First-principles data

We ran transition-state theory on HSE06-D3(BJ)//r2SCAN+rVV10 on the etch step (*Si)(*SiH)2SiH + HCl(g) → (*Si)(*SiH)SiHCl + *SiH2 (HCl breaking the Si-Si chain bond) on H-Si(110) surface with each top Si atom singly terminated (simulation box with 1.25 nm² in-plane area) (remark: r2SCAN+rVV10 missed its lab check on barriers) and found that its log10 of the rate of crossing the barrier in s⁻¹ (from the gas at 1 Torr, per free site, 25 °C) is -26.1, its log10 of the rate of crossing the barrier in s⁻¹ (from the gas at 1 Torr, per free site, 250 °C) is -13.5, its log10 of the rate of crossing the barrier in s⁻¹ (from the gas at 1 Torr, per free site, 600 °C) is -6.6, its log10 of the rate constant of crossing the barrier in s⁻¹ (from the adsorbed state, 25 °C) is -19.9 and its log10 of the rate constant of crossing the barrier in s⁻¹ (from the adsorbed state, 250 °C) is -6.3.